Simulation summary

| crystal | space group | method | unit-cell parameter a [Å] | unit-cell edge length b [Å] | unit cell dimension c [Å] |
|---|---|---|---|---|---|
| monoclinic Be2Zn3Se2Te3 | Cm | GGA-PBE | 7.108 | 4.104 | 16.93 |